A technetium substitutional on hafnium in monoclinic hafnium oxide [P2$_{1}$/c] (total magnetic moment 3 μB for q = 0 and 2 μB for q = -1) was studied in HSE (remark: such barriers missed their lab check, and real ones can be far lower), where its nonradiative electron capture barrier in the Marcus approximation, charge state 0 before capture equals 0.27 eV.